[MACE-MPA-0 (machine-learned potential)] Ba2 Bi1 Lu1 O6 in No. 12: lowest optical phonon at the zone centre (negative if imaginary) = 13.80 cm⁻¹
[r²SCAN+D3(BJ)] C2H5N7O4 in No. 14, at 1.5 GPa (remark: without LO-TO splitting): highest zone-center phonon = 3424 cm-1
[LDA] MnBr3 (manganese tribromide) in No. 148, no spin: volume = 22 Å³/atom
[HISS] Al2 Ni1 Pt4 Ru3 in No. 38, on the lattice of Pt4NiAl2Co3: density of states within about 0.2 eV of the Fermi level = 0.558 states/eV per atom